First-principles data

Cr5Mn4 in I4/mmm, #139 was studied in r²SCAN, where its mean Bader basin volume (Cr) equals 13.8 Å³ and its mean Bader basin volume (Mn) equals 14.3 Å³. Within r²SCAN, MnIn12 in Im-3, #204 is found to have a nearest neighbours (Mn–In) of 3.11 Å. Within r2SCAN+U+rVV10, Tl3Mn2Br8 in C2/m, #12 is found to have a states at the Fermi level of 0.35 per eV per atom. LiCa3Si2N5 in C2/c, #15 was studied in r²SCAN, where its bulk over shear modulus equals 1.67, its longitudinal sound speed equals 8.15 km/s, its transverse sound speed equals 4.70 km/s, its mean sound speed equals 5.22 km/s, its Debye temperature equals 673 K and its minimum lattice thermal conductivity equals 1.8 W/(m K). BaAg8In4 in I4/mmm, #139 was studied in r²SCAN, where its states at the Fermi level per eV per atom of its element (Ba 5d) equals 0.69, its states at the Fermi level per eV per atom of its element (Ag 4d) equals 0.046, its states at the Fermi level per eV per atom of its element (In 5s) equals 0.090 and its states at the Fermi level per eV per atom of its element (In 5p) equals 0.47. chalcopyrite TlCuSe2 was studied in r²SCAN, where its bulk over shear modulus equals 2.73, its longitudinal sound speed equals 3.43 km/s, its transverse sound speed equals 1.70 km/s, its mean sound speed equals 1.91 km/s, its Debye temperature equals 193 K and its minimum lattice thermal conductivity equals 0.44 W/(m K). Within r²SCAN, SrPuNi2P2 in P-3m1, #164 is found to have an energy of formation of -1.06 eV per atom. Within r²SCAN, SrRh12Si6 in R-3m is found to have a states at the Fermi level per eV per atom of its element (Sr 4d) of 0.17, a states at the Fermi level per eV per atom of its element (Rh 4d) of 0.66 and a states at the Fermi level per eV per atom of its element (Si 3p) of 0.093. Within r2SCAN+rVV10, C12H9BBr6MoN4O2 in P-1, #2 is found to have a quadrupole coupling size (B) of 1.66 MHz and a highest NQR line (B) of 0.862 MHz. FeTiTe3 in P2_1/m, #11 was studied in r2SCAN+rVV10, where its elastic constant (C11) equals 35.5 GPa, its elastic constant (C12) equals 11.6 GPa, its elastic constant (C13) equals 17.2 GPa, its elastic constant (C22) equals 61.7 GPa, its elastic constant (C23) equals 11.2 GPa and its elastic constant (C33) equals 54.0 GPa. SrNiSn2 in Pnma, #62 was studied in r²SCAN, where its states at the Fermi level equals 0.41 per eV per atom. Within r²SCAN, Sr2PdIn6 in P-3m1, #164 is found to have an interband ε2 (0.5 eV) of 82, an interband ε2 (0.75 eV) of 70, an interband ε2 (1 eV) of 55, an interband ε2 (1.25 eV) of 34, an interband ε2 (1.5 eV) of 23 and an interband ε2 (2 eV) of 12.